the reaction MoH2Cp2* → MoH2(Cp)* + (Cp)* on Mo/N-terminated β-Mo2N(001) was studied in rev-vdW-DF2 (remark: this method missed its lab check; it probably has a faster way to split), where its forward barrier Ea,fwd, referenced to the adsorbed reactant equals 0.12 eV and its apparent activation energy relative to the gas-phase reactant equals -3.77 eV. the reaction Co(iPr-amd)2* → Co(CH3CH(CH2)NC(CH3)NCH(CH3)CH3)(iPr-amd)* + H* on Co(0001) (iPr-amd: N,N'-diisopropylacetamidinate) was studied in r2SCAN+rVV10//rev-vdW-DF2 (remark: the same calculation in rev-vdW-DF2 missed its lab check; its magnetic state may differ from rev-vdW-DF2's; may be bound too weakly, as this method favours another spin), where its forward barrier Ea,fwd, referenced to the adsorbed reactant equals 1.16 eV and its apparent activation energy relative to the gas-phase reactant equals -1.95 eV. the elementary step CH3NH2* + * → CH3NH* + H* on Mo(111) was studied in r2SCAN+rVV10//rev-vdW-DF2 (remark: the same calculation in rev-vdW-DF2 missed its lab check), where its forward barrier Ea,fwd, referenced to the adsorbed reactant equals 0.78 eV and its apparent activation energy relative to the gas-phase reactant equals -0.60 eV. Within optB88-vdW//rev-vdW-DF2, the reaction CH3CH2CH2C* → CH2CH2CH2C* + H* on Ir(211) (remark: the same calculation in rev-vdW-DF2 missed its lab check) is found to have a forward barrier Ea,fwd, referenced to the adsorbed reactant of 0.39 eV. Within rev-vdW-DF2, SiClI2(a) → SiI2(a) + Cl(a) on the Si-terminated (112) face of the tetragonal polymorph of MoSi2 (remark: this method missed its lab check; the saddle is mainly another motion than the bond's breaking) is found to have a forward barrier Ea,fwd, referenced to the adsorbed reactant of 0.20 eV. Within optB88-vdW//rev-vdW-DF2, SiF2I(a) → SiF2(a) + I(a) on the Si-terminated (111) face of CoSi2 (remark: the same calculation in rev-vdW-DF2 missed its lab check) is found to have a forward barrier Ea,fwd, referenced to the adsorbed reactant of 0.11 eV. CH3CHC(a) → CH2CHC(a) + H(a) on the Al-terminated (110) face of Al3Ta was studied in rev-vdW-DF2 (remark: this method missed its lab check), where its forward barrier Ea,fwd, referenced to the adsorbed reactant equals 1.36 eV. the surface reaction Al(Me-amd)I(ads) → Al(Me-amd)(ads) + I(ads) on IrAl(110) with mixed Al/Ir termination (Me-amd: N,N'-dimethylacetamidinate) was studied in optB88-vdW//rev-vdW-DF2 (remark: the same calculation in rev-vdW-DF2 missed its lab check), where its forward barrier Ea,fwd, referenced to the adsorbed reactant equals 0.12 eV. Within rev-vdW-DF2, the CH3CH* fragmentation step giving CH3* + CH* on an Cu(111) slab (remark: this method missed its lab check) is found to have a forward barrier Ea,fwd, referenced to the adsorbed reactant of 1.32 eV. the reaction Al(CH3CH(CH2)CH3)(CH3CH(CH3)O)* → Al(CH3CH(CH3)O)* + CH3CH(CH2)CH3* on Al-terminated γ-TiAl(110) was studied in rev-vdW-DF2 (remark: this method missed its lab check), where its forward barrier Ea,fwd, referenced to the adsorbed reactant equals 0.98 eV. Within RPBE//rev-vdW-DF2, NH3(a) → NH2(a) + H(a) on the Al-terminated (110) face of Al3Ti is found to have a forward barrier Ea,fwd, referenced to the adsorbed reactant of 1.33 eV and an apparent activation energy relative to the gas-phase reactant of 0.81 eV. the reaction Ru(PF2)(PF3)* → Ru(PF2)* + PF3* on Ru(0001) was studied in optB88-vdW//rev-vdW-DF2 (remark: the same calculation in rev-vdW-DF2 missed its lab check), where its forward barrier Ea,fwd, referenced to the adsorbed reactant equals 0.27 eV.